{"formula": "oxidative addition CoCl2(g) + CH4(g) → CoH(CH3)Cl2(g)", "xc": "r2SCAN-D4//ωB97X-D3(BJ)", "remark": "the same calculation in ωB97M-V missed its lab check on activation energies", "298 K activation enthalpy for the doublet channel measured from the separated-reactant asymptote [kJ/mol]": 136.5}
{"formula": "an extra Y atom in organosilicate glass (SiCOH) with one methyl group to three Si", "case": "charge 0, mean over cells' lowest sites", "xc": "PBEsol on r2SCAN geometries", "remark": "not checked against measurements; the glass is a bond-switching model", "formation energy in the Y-rich limit (bulk Y reference) [eV]": 0.68, "incorporation energy relative to an isolated Y atom [eV]": -3.93}
{"formula": "bare In0.5Ga0.5As(110)", "case": "Ga atom (in C2H6Ga; bonded to 2 C, and to As of the surface) of reacted GaMe3 (split into C2H6Ga (on As) and CH3 (on Ga)), coverage 0.69 per nm²", "xc": "PBEsol ΔSCF on r2SCAN+rVV10 geometries", "remark": "its lab check passed, but had no case like this; the alloy is an ordered stand-in; other products may be lower", "XPS chemical shift of Ga 2p3/2 from the substrate component [eV]": 0.44}
{"formula": "reaction Cu(P(CH3)3)(acac)(g) + 3/2 [Al(N(CH3)2)3]2(g) → CuAl2(s) + Al(N(CH3)2)2(acac)(g) + P(CH3)3(g) + 7/2 HN(CH3)2(g) + 7/2 CH3NCH2(g)", "case": "acac: acetylacetonate", "xc": "ωB97M(2) with measured sublimation enthalpies and rev-vdW-DF2's formation energy of the solid", "remark": "the same calculation in ωB97M-V missed its lab check", "ΔH_298K for the reaction [eV]": 6.79}
{"formula": "cubic Y2O3", "sg": "Ia-3", "case": "Ti on Y's site, on the Y site with 6 O neighbours at a mean 2.28 Å, net spin 1 μB at charge 0 and 2 μB at charge -1", "xc": "HSE06", "remark": "from an extrapolated curve; such barriers missed their lab check, and real ones can be far lower", "nonradiative electron capture barrier in the Marcus approximation, charge state 0 before capture [eV]": 0.13}
{"formula": "Ce-substituted Pca2₁ HfO2, 12.5% of cation sites", "case": "(111)-oriented film at 0% epitaxial strain, biaxial, one Hf28Ce4O64 special quasirandom structure, uniform switching through the t-phase", "xc": "HSE06 on r2SCAN+rVV10 geometries", "remark": "not checked against measurements", "energy barrier for polarization reversal [meV per formula unit]": 57.9}
{"formula": "α-aluminum oxide", "sg": "R-3c", "case": "Ni interstitial (Ni(i)), charge +3, spin 1/2, about Ci symmetry, nucleus: Al with 6 O at 1.80 to 2.12 Å, 2.85 Å from the atom with the most spin, mean of 2 alike", "xc": "HSE06", "remark": "the isotropic part lacks core polarization", "principal ²⁷Al hyperfine coupling of smallest magnitude [MHz]": -1.73, "intermediate-magnitude principal value of the ²⁷Al hyperfine tensor [MHz]": -3.76, "principal ²⁷Al hyperfine coupling of largest magnitude [MHz]": -4.09}
{"formula": "Ge(100)-(2×1):H,OH with one of each on every dimer and all OH along the same edge of the row", "case": "C atom (in C9H21O3Ti; bonded to 3 H and C; one of 6 alike) of the adsorbed product of the step O-H* + Ti(OiPr)4 → O-Ti(OiPr)3* + iPrOH, surface concentration Γ = 0.78 nm⁻²", "xc": "r2SCAN ΔSCF on r2SCAN+rVV10 geometries", "remark": "not checked against measurements; the product may have lower forms", "core-level C 1s binding-energy shift (relative to C bonded to 3 H and C in gaseous Ti(OiPr)4) [eV]": -0.66, "initial-state part of the C 1s shift (relative to C bonded to 3 H and C in gaseous Ti(OiPr)4) [eV]": 0.37, "final-state (screening) part of the C 1s shift (relative to C bonded to 3 H and C in gaseous Ti(OiPr)4) [eV]": -1.03}
{"formula": "Ti ad-cluster of 4 atoms on Rh(111)", "case": "not reacted with the substrate", "xc": "PBEsol", "remark": "the same calculation in r2SCAN+rVV10 missed its lab check", "flat-lying to heaped or upright conversion energy [eV]": 3.65}
{"formula": "an extra Li atom in amorphous Ni50Ta50", "case": "relaxed from the largest voids, mean over sites", "xc": "r2SCAN", "remark": "a learned potential made the glass", "electrons lost by Li at its resting site (Bader analysis) [e]": 0.80, "volume enclosed by the zero-flux surfaces around Li at its equilibrium site [Å^3]": 2.6, "local moment on the Li atom at its resting site [μ_B]": 0, "shortest Li–X distance (X = any atom), relaxed geometry [Å]": 2.20}
{"formula": "polar Pca2_1 ZrO2(111) slab between the (0001) faces of two ruthenium electrodes shorted together", "case": "6 cation planes thick, hcp Ru strained to fit the film, abrupt single-domain model, polarization counted from cubic fluorite, with 1 O removed for each outermost cation at its top interface, polarized toward the top interface", "xc": "RPBE on r2SCAN+rVV10 geometries", "remark": "not checked against measurements", "out-of-plane E-field in the film (negative if depolarizing) [MV/cm]": -1.9}
{"formula": "gas-phase WO2Cl2 + AlH(CH3)2 ligand-exchange product complex before dissociation into WH(O)2Cl and Al(CH3)2Cl", "case": "spin-zero state", "xc": "ωB97X-D3(BJ)", "r(Al–Cl) for the bond made in the reaction [Å]": 2.31, "Mayer bond index of the Al-Cl bond that the reaction creates": 0.60}